DFT results

We ran r2SCAN meta-GGA on an O atom (bonded to 2 In and 2 Ga; to 2 In, 1 Ga and 1 Zn without the defect; 3.61 Å from the defect) at interstitial H (charge -1; as H on metal; nearest metals Zn at 1.7 Å, In at 1.8 Å, Zn at 2.9 Å, Ga at 3.2 Å and In at 3.4 Å) in InGaZnO₄ (amorphous, quench rate = 270 K/ps) (remark: such values missed their lab check; a learned potential made the glass; usually not the lowest form at this charge; includes a lasting rearrangement of the glass) and found that its C_Q(¹⁷O) is 1.48 MHz and its electric field gradient asymmetry parameter is 0.83.